First-principles data

[r2SCAN] Sr4Ti3O10 (I4/mmm), interstitial Sc (remark: may include the filling of a band): binding energy of one added Sc atom = -1.67 eV